Calculated properties

[DFT (PBEsol)] CaSnPbCl6 [P312], -1.2% biaxial strain in the (0001) plane: electron effective mass m* = 0.57 m₀
[DFT (LDA)] CdCl₂, ultrathin sheet, ε_biax = +1.6% in plane (remark: without LO-TO splitting): highest Γ-point phonon frequency = 233 1/cm